First-principles data

Q: What does r2SCAN give for an O atom (bonded to 2 In and 2 Zn; 3.08 Å from the defect) at an O vacancy holding one H (charge -1; as H on metal; the missing O was bonded to 2 Ga and 2 Zn; nearest metals Zn at 1.3 Å, Zn at 1.6 Å, Ga at 2.3 Å, In at 2.8 Å and Ga at 3.2 Å) in a-InGaZnO₄ obtained at a quenching rate of 3 K ps⁻¹ (remark: not checked against measurements; a learned potential made the glass; it may ionize in a larger cell; metals trap two of the electrons, and in HSE06 such forms are almost never as stable as charge +1; without the cell's charged background, about 0.2 eV higher per unit of positive charge; with the core hole its sign may differ)?
A: The O 1s binding energy shift without final-state effects, relative to the O average in the defect-free film is 0.04 eV and the O 1s binding energy shift in the initial-state approximation, relative to the same atom without the defect is -0.26 eV.

Task: estimate the transition-state theory on optB88-vdW//r2SCAN+rVV10 result for the reaction [C4H10O3P]* + Mo(cht)(CO)3 → [C4H10O3P]Mo(cht)(CO)2* + CO (Mo(cht)(CO)3 = tricarbonyl(cycloheptatriene)molybdenum) at a full inhibitor layer of butylphosphonic acid (bound by BuPO3H2 → PC4H10O3* + ½ H2; 5.9 per nm²), less one molecule per cell, on bare (110) face of molybdenum (1.54 nm² surface unit cell, gas-phase pressure of 10 Pa) (remark: not checked against measurements; a structure isn't fully relaxed; from a constrained structure, not a true saddle; the final products' energy is unknown; the reference layer relaxed to a lower form; with estimated vibrations).
Answer: lg(r_net / s⁻¹) per site, competing pathways excluded, T = 150 °C -52.3, lg(r_net / s⁻¹) per site, competing pathways excluded, T = 250 °C -43.1 and lg(r_net / s⁻¹) per site, competing pathways excluded, T = 350 °C -36.9

Q: What does DD-r2SCAN give for Hᵢ–Hᵢ in Si (minimum-energy configuration at every charge state)?
A: The P_min (q = 0), lowest principal value of the elastic dipole tensor P_ij (P > 0 for expansion) is 2.8 eV, the second-largest principal component of the elastic dipole tensor for charge state 0 (positive if the defect expands the lattice) is 3.3 eV and the P_1 in the 0 charge state (elastic dipole principal values ordered P_1 ≥ P_2 ≥ P_3, positive for dilatation of the crystal) is 3.3 eV.

Task: estimate the r2SCAN on HSE06 geometries result for Mg_Si–Fᵢ in low quartz (SiO₂) (charge -2, spin 1/2, about C1 symmetry, nucleus: F with 1 Si at 1.77 Å and 1 Mg at 2.09 Å, part of the defect, 2.09 Å from the atom with the most spin) (remark: in a test radical the isotropic part was over 25% off the all-electron value).
Answer: a_iso(¹⁹F) 227 MHz and ¹⁹F dipolar hyperfine coupling T (A∥ = A_iso + 2T) 244 MHz

Task: estimate the RPBE on rescaled r2SCAN geometries result for the Mn_Al-O_i pair in Al in Fm3̄m, No. 225 (108-atom host supercell) (remark: not checked against measurements; takes r2SCAN's k-mesh correction, which is too large for this functional; may not be converged with the k-mesh).
Answer: E_bind for the most energetically favourable geometry found (positive if bound) 0.051 eV

Task: estimate the LAK on r2SCAN geometries result for an In atom (bonded to 5 O at 2.03 to 2.41 Å) in In-Ga-Zn oxide (amorphous, 4:1:1 metal atomic ratio) (non-defective cell, melt-quench realization 3) (remark: such values missed their lab check, which had only other elements; a learned potential made the glass).
Answer: C_Q (e²qQ/h) of ¹¹⁵In -324 MHz

Task: estimate the RPBE//rev-vdW-DF2 result for the reaction BF2* → BF* + F* on W(110).
Answer: barrier height from the adsorbed reactant to the transition state 0.39 eV

Q: What does HSE06 give for the point defect Mn_Hf in ordered Hf₀.₅Zr₀.₅O₂ in Pc, No. 7 (overall spin moment 4 μB when the defect charge is -1, 5 μB when it is -2)?
A: The configuration-coordinate difference ΔQ between the q = -1 and q = -2 equilibrium geometries is 2.79 amu^½ Å and the maximum displacement of any atom between the q = -1 and q = -2 geometries is 0.21 angstrom.

Q: What does detailed balance with unit sticking on rev-vdW-DF2 give for RuF₄* on Ru(0001) (remark: this method missed its lab check on binding energies; some starts fell apart, so it may be short-lived)?
A: The common logarithm of the desorption rate coefficient k_des in s⁻¹ at 200 °C is -24.4, the common logarithm of the desorption rate coefficient k_des in s⁻¹ at 300 °C is -17.0 and the common logarithm of the desorption rate coefficient k_des in s⁻¹ at 400 °C is -11.8.

Q: What does rev-vdW-DF2 on r2SCAN+rVV10 geometries give for the reaction Hf-O + H2 → Hf-H + H-O of one molecule with one Hf-O bond in HfO₂ with an amorphous structure (mean from a sample of 3 typical bonds) (remark: the same calculation in r2SCAN+rVV10 missed its lab check on reaction energies; a learned potential made the glass; the search is unsure in glasses with a metal; at some sites the attacked bond doesn't fully break)?
A: The reaction energy relative to the gas-phase molecule and the pristine glass (negative = exothermic) is 1.97 eV.

Q: What does HSE06 ΔSCF give for an O atom (bonded to 1 Si at 1.71 Å and 3 Hf at 2.27 to 2.33 Å; 2.0 Å into the amorphous HfO2 from the SiO2/HfO2 interface nearest the channel's upper face) in a stack of HfO2/SiO2 on Si0.75Ge0.25(001) strained to Si (remark: atoms' shifts narrowly missed their lab check; one small model of the interface; the alloy is an ordered stand-in; includes this model's interface dipole)?
A: The O 1s binding energy shift with respect to the average peak position within the amorphous SiO₂ on the upper surface of the channel is -0.23 eV.

Q: What does LDA give for a stack of α-In2Se3-type In2S3 (fourfold side down), α-In2Se3-type In2S3 (fourfold side up) and α-In2Se3-type In2S3 (fourfold side down) (bottom to top) in AbBcA BaCcB CaAbC stacking (sites lettered from the bottom, anions in capitals) (remark: not checked against measurements; the LDA lacks long-range dispersion)?
A: The interlayer binding energy per unit area per interface is 9.71 meV/Å².

Q: What does r2SCAN give for an O atom (bonded to 3 Ga; 2.84 Å from the defect) at interstitial H (charge -1; as H on metal; nearest metals Ga at 1.6 Å, Ga at 2.1 Å, Ga at 2.8 Å, Ga at 2.8 Å and Ga at 3.5 Å) in amorphous Ga2O3 (remark: such values missed their lab check; a learned potential made the glass; usually not the lowest form at this charge)?
A: The C_Q(¹⁷O) is 5.08 MHz and the EFG asymmetry parameter η is 0.68.

Task: estimate the HSE06 on r2SCAN geometries result for an O atom (bonded to 2 In, 1 Ga and 1 Zn at 2.02 to 2.20 Å) in In-Ga-Zn oxide (amorphous, 2:2:1 metal atomic ratio) (non-defective cell, melt-quench realization 7) (remark: such values missed their lab check; a learned potential made the glass).
Answer: C_Q(¹⁷O) 3.02 MHz

Q: What does transition-state theory on RPBE with r2SCAN+rVV10's prefactor give for a Co monomer at a close-packed step on Cu(100) (remark: the same calculation in r2SCAN+rVV10 missed its lab check on barriers)?
A: The periphery-diffusion hopping rate per path along the foot of the step at 25 °C is 5e+06 s⁻¹, the periphery-diffusion hopping rate per path along the foot of the step at 100 °C is 7.7e+07 s⁻¹, the periphery-diffusion hopping rate per path along the foot of the step at 250 °C is 1.7e+09 s⁻¹ and the periphery-diffusion hopping rate per path along the foot of the step at 400 °C is 9.6e+09 s⁻¹.

Task: estimate the r2SCAN ΔSCF on r2SCAN+rVV10 geometries result for a C atom (in C6H16N, which has no bond to the surface; bonded to 2 H, N and C; one of 3 alike) of reacted NEt3 (turned into C6H16N (with H from the slab, with no bond to the surface)) on O-terminated TiN(111) (1 ML of O on the sites of the next N layer, with H on one third of the O atoms) (at a coverage of 1.08/nm²) (remark: not checked against measurements; an idealized termination; other products may be lower).
Answer: initial-state part of the C 1s shift (relative to C bonded to 2 H, N and C in gaseous NEt3, after adding the adsorbate-free surface's work function) 1.78 eV

Q: What does ωB97M-V//ωB97X-D3(BJ) give for the reaction CH₂(SiCl₃)₂⁺(g) → SiCl₃CHSiCl₃(g) + H⁺(g) (parent molecule: bis(trichlorosilyl)methane) (remark: not checked against measurements)?
A: The ΔE_diss(0 K) is 7.14 eV.

Task: estimate the HSE06 result for the point defect Ta_Al in ordered In₀.₁₂₅Al₀.₈₇₅N in Cm, No. 8 (ordered-alloy cell, site 4b, N coordination number 4, mean interatomic distance to these N atoms 1.90 Å).
Answer: shortest Ta–N bond length, q = +2 1.92 angstrom, off-center displacement of Ta (charge state +2) 0.06 angstrom, shortest Ta–N bond length, q = +1 1.96 angstrom, off-center displacement of Ta (charge state +1) 0.19 angstrom, shortest Ta–N bond length, q = 0 2.05 angstrom and off-center displacement of Ta (charge state 0) 0.25 angstrom

Q: What does optB88-vdW//rev-vdW-DF2 give for Al(C₂H₅)F₂ on the Al-terminated (110) surface of Al₃Ta (remark: the same calculation in rev-vdW-DF2 missed its lab check on binding energies)?
A: The adsorption free energy in the harmonic approximation at 200 °C and 10 Pa is -0.80 eV, the adsorption free energy in the harmonic approximation at 300 °C and 10 Pa is -0.52 eV and the adsorption free energy in the harmonic approximation at 400 °C and 10 Pa is -0.24 eV.

Task: estimate the r2SCAN result for the amorphous form of Ta₄N₅ (non-spin-polarized) (remark: not checked against measurements; a learned potential made the glass).
Answer: mass density (ρ_m) 12.26 g/cm³ and density of states at the Fermi level 0.22 states/(eV atom)

Q: What does PBEsol give for Sn3 Ti2 in Cmce, No. 64 (r2SCAN-optimized geometry with lattice parameters a < c < b)?
A: The v_F (Fermi-surface average) is 3.08 ×10⁵ m/s.

Q: What does r2SCAN give for P42/nmc tetragonal Hf₀.₅Zr₀.₅O₂ containing 18.8% tin on the metal sites (fully relaxed, single Hf₁₃Zr₁₃Sn₆O₆₄ SQS) (remark: the same calculation in r2SCAN+rVV10 missed its lab check; the tetragonal cell is distorted, and is tetragonal only on average; linear only in small fields; functionals disagree widely)?
A: The mean static dielectric constant at fixed strain is 75.9, the lowest principal clamped static permittivity ε^S is 16.8, the intermediate principal clamped static permittivity ε^S is 58.2 and the highest principal static k value at fixed strain is 152.8.

Q: What does transition-state theory with Eckart tunneling on r2SCAN-D4//ωB97X-D3(BJ) give for the abstraction SiHCl₃(g) + H(g) → SiHCl₂(g) + HCl(g)?
A: The log10 k_HPL at 100 °C (k in cm³/molecule/s) is -17.8, the log10 k_HPL at 200 °C (k in cm³/molecule/s) is -16.3, the log10 k_HPL at 300 °C (k in cm³/molecule/s) is -15.2 and the log10 k_HPL at 400 °C (k in cm³/molecule/s) is -14.5.

Task: estimate the r2SCAN on r2SCAN+rVV10 geometries result for a surface Zr atom (bonded to 6 O, and to O of the adsorbate; 1.4 Å below the adsorbate-free surface's top heavy atom; one of 2 alike) beside reacted hexafluoroacetylacetone (enol) (split into C5HF6O2 (on Zr) and H (on O)) on clean monoclinic ZrO₂(1̄11) surface (at a coverage of 0.75/nm²) (remark: other products may be lower).
Answer: net Bader charge of the zirconium atom in the ground state 2.65 e, Bader charge of Zr with the core hole (hole charge included) 2.70 e and peak-to-peak variation of the initial-state zirconium 3d5/2 shift among like atoms 0.07 eV

Task: estimate the ωB97M-V//ωB97X-D3(BJ) result for the reaction of SiH₂Cl₂ with (CH₃)₂NNH₂ to form SiH₂ClNHN(CH₃)₂ and HCl in the gas phase (remark: this method missed its lab check on activation energies).
Answer: enthalpic barrier at 298 K from infinitely separated reactants along the singlet reaction path 30.4 kJ mol⁻¹

Task: estimate the r2SCAN result for an O atom (bonded to 4 In; 3.34 Å from the defect) at an O vacancy holding two H (charge +2; as one H on metal and a hydroxyl; the missing O was bonded to 4 In; nearest metals In at 2.0 Å, In at 2.1 Å, In at 2.4 Å, In at 2.6 Å and In at 3.5 Å) in amorphous In-Zn oxide (In:Zn = 1:1) (remark: such values missed their lab check; a learned potential made the glass).
Answer: C_Q(¹⁷O) -2.98 MHz and EFG asymmetry parameter η 0.57

Q: What does LAK ΔSCF on r2SCAN geometries give for an O atom (bonded to 1 Al at 1.75 Å and 3 Ru at 2.07 to 2.23 Å; 1.5 Å outside the electrode's outer plane) in a stack of amorphous Al₂O₃ sandwiched between two Ru(0001) electrodes (remark: atoms' shifts narrowly missed their lab check; one small model of the interface; the stack has a lower, rebuilt form; the oxide's binding energies are probably too high)?
A: The binding energy of the oxygen 1s core level from the Fermi energy, calibrated using one experimental line is 530.38 eV.

Task: estimate the r2SCAN+rVV10 result for CF4 adsorbed on hydroxylated hexagonal La2O3(0001), with 10.0 OH per nm² (coverage 0.83 per nm², intact) (remark: one of several forms of this termination; the surface is metastable, as it has a lower form).
Answer: deformation energy of the substrate 0.01 eV, adsorbate contribution to the deformation energy 0.00 eV, adsorbate-slab interaction energy, excluding deformation energies -0.31 eV, nonlocal dispersion contribution to the adsorption energy -0.21 eV, change in zero-point energy upon adsorption 0.01 eV and harmonic wavenumber of the highest-frequency adsorbate mode 1239 cm⁻¹

Task: estimate the rev-vdW-DF2//r2SCAN+rVV10 result for the etch reaction Ir(s) + HCOOH(g) → Ir(HCOO)(g) + 0.5 H2(g) of bulk iridium in Fm-3m (remark: only r2SCAN+rVV10 has a lab check's verdict; another spin state is close in energy).
Answer: net reaction energy per atom removed 6.84 eV

Task: estimate the ωB97M-V without VV10//ωB97X-D3(BJ) result for gaseous ReF4 (name: rhenium tetrafluoride).
Answer: μ_tot 0.01 D

Q: What does r2SCAN on PBEsol geometries give for oxygen atoms randomly occupying nitrogen lattice sites in N1 Ta1 in Fm3̄m, No. 225 (24% of N sites, equivalent to 12.0 per 100 total lattice sites) (remark: the perfect host distorts too; the lattice partly rebuilt itself on relaxing; a cell changed shape, which a film might not allow)?
A: The N(E_F) is 0.25 states/(eV atom).

Q: What does ωB97M-V/SMD//B3LYP-D4 give for the aqueous cleavage of the Si-O bond of Si(OH)3-OGa(OH)2(H2O) (a cluster model of a silicate of Ga) by water (helped by H3PO4) (3 further explicit waters, etchant at 1 mol/L, associative path) (remark: this method missed its lab check; the change with temperature is unreliable; the metal has fewer neighbors than in many solids, so may react far more easily than its film; the metal may hold too few waters; forms with a further bridge, which can be much lower, were left out)?
A: The Gibbs energy of activation at 80 °C taken as the largest increase from the reactants or any preceding minimum is 71.9 kJ mol⁻¹, the lg(k/s⁻¹) per bond from Eyring theory at 80 °C and c(etchant) = 1 mol/L is 2.2, the Gibbs energy of activation at 160 °C taken as the largest increase from the reactants or any preceding minimum is 87.8 kJ mol⁻¹ and the lg(k/s⁻¹) per bond from Eyring theory at 160 °C and c(etchant) = 1 mol/L is 2.4.